{"formula": "SiMe3(NMe2) adsorbed on graphite(0001)", "case": "coverage 0.77 per nm², intact", "xc": "r²SCAN+rVV10", "min. nonbonded d(H···C), H in adsorbate, C in surface [Å]": 2.72}